Simulation summary

According to hybrid DFT (HSE06), the (100) facet of AlAgS2 [Pna2_1, orthorhombic] (13.2-Å-thick slab) has an electron affinity (EA) of 3.74 eV.

According to DFT-LDA, B1 HfN has a density of states within about 0.4 eV of the Fermi energy of 0.304 states/eV per atom.